DFT results

r²SCAN+rVV10 with HSE06 band edges run on Pm-3m LaZn(110) on F-43m AlP(110) (remark: this method failed a lab check: a barrier's change between two metals on one substrate) finished: electron Schottky barrier = 0.450 eV, hole Schottky barrier = 1.82 eV